Calculated properties

the SrMn2Co2Al2Ge2 (001) surface [P4mm] was studied in r2SCAN meta-GGA, where its surface energy equals 1.0 J/m².
Nb4AsS [P4mm] was studied in a learned potential, on a structure that the potential relaxed and DFT didn't, where its volume by a learned potential, on a structure that it relaxed and DFT didn't equals 17.25 Å³ per atom, its formation energy by a learned potential, on a structure that it relaxed and DFT didn't equals -0.605 eV per atom and its energy above rivals by a learned potential, on a structure that it relaxed and DFT didn't equals 130 meV per atom.
BeSiO3 [R-3c] was studied in DD-r²SCANH, where its computed band gap equals 10.0 eV.
Within r²SCAN+rVV10, PtSnS2 [P21/c] is found to have a volume of 21 Å³ per atom.
Within r2SCAN meta-GGA, YCoGe [P-62m] is found to have a shear modulus of 62 GPa and a Young's modulus of 152 GPa.
MnAl2 [P4/mmm] was studied in r2SCAN meta-GGA, where its formation energy equals -0.2 eV per atom.
Within DFT (PBEsol), Nb3CrZn2C [Fd-3m] is found to have a bulk modulus of 183 GPa.
BAsO3 [R3] was studied in r²SCAN+rVV10, where its bulk modulus equals 36 GPa.
MnO (manganese monoxide) [Pm-3n] was studied in r²SCAN+U, by a search for non-collinear orders, where its net moment with spins free to turn equals 0.00 μB per formula unit.
Within r²SCAN+U, Ru2VO5 [Pmn21] (remark: the magnetic order is undecided) is found to have a largest atomic moment of 0.91 μB, a magnetisation of 0.18 T and a size of the spin polarisation at Fermi level of 7 %.
the NaRa4B3N6 (100) surface [Im-3m] was studied in r2SCAN meta-GGA, where its surface energy equals 0.7 J/m².
Mg5Be7As8 [P21/m] was studied in r²SCAN+rVV10, where its density equals 3.95 g/cm³, its energy above competing phases equals 18 meV/atom and its cohesive energy equals 3.51 eV/atom.
Au5SbS4 [P-1] was studied in r²SCAN+rVV10, where its computed least direct gap equals 0.64 eV.
MnRu [P-6m2] was studied in r2SCAN meta-GGA, where its formation energy equals 0.0 eV per atom.
In5Si2 [P4/mmm] was studied in r2SCAN meta-GGA, where its density equals 5.31 g/cm³, its energy above competing phases equals 204 meV/atom, its cohesive energy equals 2.84 eV/atom and its states at Fermi level equals 0.42 per eV per atom.
Within r2SCAN meta-GGA, Zr3Cd2B4 [P-3m1] is found to have a shear modulus of 71.3 GPa and a Young's modulus of 182 GPa.
Within PBEsol+DMFT at 600 K with J = 0.58 eV and a fixed double counting, MoCrAl2Ge2 [C2] (j: 0.58, double counting: fixed, bands: pbesol, kelvin: 600) is found to have a magnetic ions' share of the states at the poorer edge of the gap by DMFT, taken as 0 if there is no gap or a wide band sets it of 0.00 %.
MgSn24S55 [Cm] was studied in a learned potential, on a structure that the potential relaxed and DFT didn't, where its volume by a learned potential, on a structure that it relaxed and DFT didn't equals 26.05 Å³ per atom, its formation energy by a learned potential, on a structure that it relaxed and DFT didn't equals -0.449 eV per atom and its energy above rivals by a learned potential, on a structure that it relaxed and DFT didn't equals 64 meV per atom.
HfTi2Ni9 [P63/mmc] was studied in r2SCAN meta-GGA, where its volume equals 12 Å³ per atom.
Cs3AgTe [P4/nmm] was studied in r2SCAN meta-GGA, where its computed band gap equals 1.6 eV.
Nb3Mn3ZnGeSi [P-6] (double counting: fixed, bands: r2scan, kelvin: 600) was studied in r²SCAN+DMFT at 600 K with a fixed double counting, paramagnetic, where its paramagnet's gap by DMFT equals 0.0 eV and its largest instantaneous local moment along one axis by DMFT equals 2.30 μB.
Within HSE06 fit to orders, La7Ti4OsO21 [P-3c1] (transition: Néel) is found to have a Curie-Weiss temperature by the fit to orders in HSE06 of -85 K.
Within r2SCAN meta-GGA, GaSi3N5 [Cm] is found to have a density of 3.97 g/cm³, an energy above competing phases of 137 meV/atom and a cohesive energy of 5.54 eV/atom.
ZrGeO4 (zirconium germanate) [I41/a] was studied in HSE06 hybrid DFT, where its computed least direct gap equals 5.93 eV.